Simulation summary

r²SCAN run on Si solute atom at the Σ3 (111) symmetric tilt grain boundary about [1-10] in fcc Al, solute at its minimum-energy site, area per solute 0.83 nm² finished: nearest Al neighbour distance from the Si solute = 2.81 Å, Voronoi polyhedral volume of the Si solute atom = 15.8 Å³
CCSD(T)//PBE0-D3(BJ) run on the gas-phase reaction Ir(MeCp)(chd) + H2O → Ir(OH)(chd) + MeCpH, chd: 1,3-cyclohexadiene (remark: not checked against measurements; the saddle lies below the separated products; the barrier from the reactants' complex may be much higher) finished: enthalpy of activation at 298 K (one step, relative to separated reactants) = 166.2 kJ mol⁻¹
ωB97M-V//ωB97X-D3(BJ) run on gaseous BCl2(NCMe), name: (acetonitrile)dichloroboron (remark: not checked against measurements) finished: adiabatic ionisation potential (AIP) = 6.31 eV
B2GP-PLYP-D3(BJ)//ωB97X-D3(BJ) run on gas-phase dissociative ionization e⁻ + GeCl3(Me-amd) → GeCl3⁺ + Me-amd + 2 e⁻, Me-amd: N,N'-dimethylacetamidinato (remark: not checked against measurements) finished: minimum energy thermochemically required for the reaction at 0 K = 12.01 eV